Crystal; Space group; Case; observed; Method; Remark; Result
Hf2Se10Zr3; I4/mmm; at 1.5 GPa; -; PET-MAD-S 1.6 (machine-learned potential); -; cell volume per atom 23.2 Å^3/atom
MgZn3Se4; Pm-3m; -; -; SevenNet-0 (machine-learned potential); -; cell volume per atom 19.9 Å^3/atom
Cr2Hf2N5Zr; I4/mmm; on the lattice of Hf2ZrTi2N5; -; vdW-DF; -; net spin moment 0.56 μB per atom
CGeSn2; P3m1; -; -; vdW-DF; -; formation energy 0.63 eV atom⁻¹
Fe (iron); Fm-3m; -; "a = 3.59 Å (fcc, metastable fcc phase); Fe (cubic): density = 7.87 g/cm³"; DFT-PBEsol; doubtful; "length of lattice vector a 3.403 Å; theoretical density 9.411 g/cm³; avg. NN distance rNN 2.406 Å"
Na4Cr4PAs3; Pmm2; -; -; DFT-PBE; -; "density of states N(E) averaged over approximately EF ± 0.4 eV 0.493 states/eV per atom; spin polarization P close to the Fermi level -13.08 %; maximum local spin moment 2.288 Bohr magnetons"
Mg3Al2O6; R3m; -; -; r2SCAN+D4; -; calculated electronic band gap 4.41 eV
Si3CSn2; P3m1; -; -; rev-vdW-DF2; -; cell volume per atom 21.1 Å^3/atom
MoN2Zr; P4/mmm; -; -; PET-OMat-S (machine-learned potential); -; "shear modulus (VRH average) 91.02 GPa; E_VRH 245.6 GPa; elastic modulus C11 409.2 GPa; elastic modulus C12 288.2 GPa; elastic modulus C13 132.2 GPa; elastic modulus C33 520.4 GPa"
MgTiO3 (magnesium titanate); R-3; on the lattice of CdTiO3; -; DFT-PBEsol; -; CBM effective mass 3.42 mₑ
Sn2Si3C2Ge3; R3m; -2.4% biaxial strain in the (0001) plane; -; SevenNet-l3i5 (machine-learned potential); doubtful: it relaxed to a cell whose proportions differ from the given one's by over 8%; cell volume per atom 18.8 Å^3/atom
BN2Sc; P3m1; -; -; DFT-PBE; -; direction-averaged optical dielectric constant 7.579